First-principles data

DFT-r2SCAN run on CaMg8Pd4 (I4/mmm, no. 139) finished: worst-axis ρ_0λ = 19.8 ×10⁻¹⁶ Ω m²
DFT-r2SCAN run on LaMg2Sn2 (P4/mmm, no. 123) finished: electronic density of states at the Fermi level N(E_F) = 0.38 per eV per atom
DFT-r2SCAN run on BaRh12P6 (R-3m) finished: mean Bader charge on barium atoms = 1.40 e, mean Bader charge on rhodium atoms = -0.11 e, mean Bader charge on phosphorus atoms = -0.01 e
DFT-r2SCAN run on Al5Fe2Ti (I4/mmm, no. 139) finished: bulk elastic modulus = 124 GPa
DFT-r2SCAN run on Cu2InRhSc4 (R-3m, no. 166) finished: mean Bader charge on scandium atoms = 1.49 e, mean Bader charge on rhodium atoms = -2.27 e, mean Bader charge on copper atoms = -1.19 e, mean Bader charge on indium atoms = -1.31 e
DFT-r2SCAN run on Mg2Hf2Ir3 (R-3m) finished: N(E_F) with SOC = 0.54 per eV per atom, E_coh with spin-orbit coupling = 5.70 eV/atom
r2SCAN+rVV10 shifted to the HSE06 gap run on La2Se4Sr (Fd-3m, no. 227) finished: threshold energy for direct absorption of 10 per micrometer = 3.43 eV, direct contribution to the absorption coefficient at 589 nm = 0.00 per μm, ideal PCE at 0.5 μm absorber thickness (direct transitions only) = 2.4 %
DFT-r2SCAN run on SrCdGe (Pnma) finished: Im ε_inter at ħω = 3 eV = 16, Im ε_inter at ħω = 5 eV = 4.6
DFT-HSE06 run on AsBaInO (Pmc21, no. 26) finished: theoretical bandgap = 1.08 eV
DFT-r2SCAN run on Au3Ni (I4/mmm, no. 139) finished: absorption cross section per unit volume of a small sphere in water from 400 to 700 nm = 18 μm²/μm³, absorption cross section per unit volume of a small sphere in water from 700 to 1350 nm = 4.4 μm²/μm³
r2SCAN+rVV10 run on NbTe2 (R3m) finished: mean Bader charge on niobium atoms = 1.21 e, mean Bader charge on tellurium atoms = -0.61 e
DFT-r2SCAN run on AuPdSe4 (C2/m, no. 12) finished: unscreened Drude plasma frequency ħω_p = 4.91 eV, smallest eigenvalue of the unscreened plasma frequency tensor = 3.04 eV, lowest plasmon energy = 18.42 eV, negative of the ratio of the real to the imaginary part of the permittivity at 633 nm = 0.70, absorptance averaged over the solar spectrum in the opaque limit = 28 %, luminous transmittance of a 10 nm thick film = 22 %
r2SCAN+U run on Nb2Ni4O9 (Pbcn, no. 60) finished: V_zz(Nb) = 6.28 ×10²¹ V/m², EFG asymmetry parameter η at the Nb site = 0.10, magnitude of the Nb quadrupole coupling constant = 48.6 MHz, highest nuclear quadrupole resonance frequency of niobium = 8.09 MHz
DFT-r2SCAN run on In2MgNi2 (Pmmn, no. 59) finished: V_zz(Mg) = -1.34 ×10²¹ V/m², EFG asymmetry parameter η at the Mg site = 0.89, magnitude of the Mg quadrupole coupling constant = 6.44 MHz, highest nuclear quadrupole resonance frequency of magnesium = 1.74 MHz
DFT-r2SCAN run on Ag3AlZn7 (P3m1, no. 156) finished: V_zz(Ag) = 5.98 ×10²¹ V/m², EFG asymmetry parameter η at the Ag site = 0.80, V_zz(Al) = -1.05 ×10²¹ V/m², EFG asymmetry parameter η at the Al site = 0.00, magnitude of the Al quadrupole coupling constant = 3.72 MHz, highest nuclear quadrupole resonance frequency of aluminum = 1.12 MHz
DFT-r2SCAN run on GeLi2O2S2Sr (C2, no. 5) finished: mean Li Bader volume = 3.3 Å^3, mean Sr Bader volume = 19.3 Å^3, mean Ge Bader volume = 10.2 Å^3, mean O Bader volume = 18.0 Å^3, mean S Bader volume = 33.8 Å^3